Computed values

At the DFT-r2SCAN level, AuIF$_6$ (Fm-3m, No. 225) (remark: doubtful: it includes the strain energy of another functional's geometry) shows a structural energy difference relative to the Immm form of 0.010 meV/atom.
At the RPA@PBEsol level, RuTi$_3$ (P4/mmm, No. 123) (remark: doubtful: it includes the strain energy of another functional's geometry) shows a structural energy difference relative to the Immm form of 38.72 meV/atom.
According to DFT-r2SCAN, AgPd$_2$Sr$_2$ (P4/mbm, No. 127) has a structural energy difference relative to the Immm form of 82.40 meV/atom.
At the DFT-HSE06 level, MoTa$_2$Ti (Fm-3m, No. 225) (remark: doubtful: it includes the strain energy of another functional's geometry) shows a structural energy difference relative to the Immm form of 46.81 meV/atom.
At the PET-OMat-S+D3(BJ) (machine-learned potential) level, AlRbS$_2$ (Ama2, No. 40) shows a structural energy difference relative to the Immm form of 15.12 meV/atom.